Simulation summary

PBEsol run on Ba2Zn in I4/mcm, (101) surface, 5.5 Å film finished: DOS within ~0.2 eV of E_F = 1.715 states/eV per atom
r²SCAN run on Ga2CrSb2(010) slab in Ibam, no. 72, 5.8 Å thin film finished: computed band-gap energy = 0.00 eV
r²SCAN run on Ni5CoS8 in I-4m2, no. 119, neutral S self-interstitial, 28-atom simulation cell finished: maximum host-atom displacement Δr_max = 0.180 Å
LDA run on Ni5Si, (010) film, about 11 Å thick, with Cu for the outermost Ni finished: DOS within ~0.2 eV of E_F = 0.869 states/eV per atom
HSE06 run on Zr3MoC2N2 in Cm, (010) surface, 4.8 Å film finished: WF = 3.17 eV
HSEsol run on InZnLaMg(110) slab in F-43m, no. 216, 12.8 Å thin film (remark: doubtful) finished: WF = 3.73 eV
PBEsol run on CsGeBiBr6(11-20) slab in P312, no. 149, 10.9 Å thin film finished: specific surface energy = 0.15 J/m2
HSE06+D3(BJ) run on VBr2 (vanadium(II) bromide) in P-3m1, no. 164, neutral Br self-interstitial, supercell of 27 atoms, under vanadium-rich conditions (remark: not the ground state; doubtful: it includes the strain energy of another functional's geometry) finished: E_f = 4.66 eV
r²SCAN run on B2S2O9, neutral O vacancy (site 5 of 5) in a sheet, 52-atom simulation cell (remark: doubtful) finished: ionization energy = 9.13 eV
HISS+SOC run on La2OSe2(100) slab in Cmc21, no. 36, 4.2 Å thin film finished: EA = 2.77 eV
HSE06 run on Ta4TiC5 in R-3m, Si substituting for C (site 2 of 3), 1 in 20 finished: energy of substitution = 4.14 eV
r²SCAN run on Al3IrMg2 in R-3m, no. 166, Ag substitutional on Ir, 1 out of 8 finished: DOS within ~0.4 eV of E_F = 0.343 states/eV per atom
HSE06 run on GaIn2Mg5 in I4/mmm, no. 139 (remark: doubtful: it includes the strain energy of another functional's geometry) finished: E_f = -0.09 eV per atom
r²SCAN run on ZnYSbO(100) slab in P4/nmm, no. 129, 4.0 Å thin film finished: EA = 2.95 eV
PBEsol+DMFT run on Al2FeMn in I-4m2, no. 119 finished: computed band-gap energy = 0.00 eV
r²SCAN run on Cu4Si2SeS5 in Cm finished: hole eff. mass (directional harmonic avg.) = 0.757 m₀, energy of mixing ΔE_mix (reference states: Cu2SiS3 and Cu2SiSe3, both in space group Cmc21) = 1.232 meV/atom